Calculated properties

| formula | case | functional | remark | infrared intensity (per cell, field normal to the surface) [km/mol] |
|---|---|---|---|---|
| low-cristobalite SiO2(101) (NH2 coverage: 4.9 nm⁻²) | band of the antisymmetric Si-C stretch of CH3 bonded to Si (mixed with the rock of CH3 bonded to Si; symmetric Si-N stretch of NH bonded to two Si; the higher in wavenumber of 2 such; one mode per cell) at the reacting site after the step N-H* + SiMe3(NMe2) → N-SiMe3* + HNMe2, A_cell = 1.6 nm² | r2SCAN+rVV10 | not checked against measurements; one of several forms of this termination; the product may have lower forms | 0.0 |
| Si(110):H with one H on every atop site | band of the symmetric Si-C stretch of CH3 bonded to Si (one mode per cell) at the reacting site after the step Si-H* + SiMe3(NMe2) → Si-SiMe3* + HNMe2, A_cell = 1.3 nm² | rev-vdW-DF2 | not checked against measurements; the product may have lower forms | 6.5 |